Computed values

Calculations on an aluminum-on-lithium substitution (Al_Li) in cubic Ag₄Mg₃Li [No. 229] (1 in every 4 substituted) with r²SCAN (remark: doubtful: it includes the strain energy of another functional's geometry) yield a substitution energy E_sub of 0.04 eV.
Calculations on CdTl2In2As4Se [R3m] with MACE-MPA-0+D3(BJ) (machine-learned potential) yield a G_VRH of 13.77 GPa, a VRH-averaged elastic modulus E of 38.02 GPa, a stiffness matrix element C11 of 76.82 GPa, a stiffness matrix element C12 of 44.09 GPa, a stiffness matrix element C13 of 38.83 GPa and a stiffness matrix element C33 of 80.21 GPa.
Calculations on rhombohedral ScLaO₃ [No. 167] with BLYP yield an electron band mass of 1.18 m_0.
Calculations on the (110) surface of HgTe [F-43m] (6.9 Å film) with PET-MAD-S 1.6 (machine-learned potential) yield an E_surf of 0.21 J/m2.